DFT results

RbK2TcO4 in #121 by DFT-r2SCAN -> Rb 4p orbital occupancy per atom 5.9, Rb 4p-band center vs. VBM (occupied states) -11.85 eV, K 3p orbital occupancy per atom 5.9, K 3p-band center vs. VBM (occupied states) -14.07 eV, Tc 4d orbital occupancy per atom 4.7, Tc 4d-band center vs. VBM (occupied states) -4.89 eV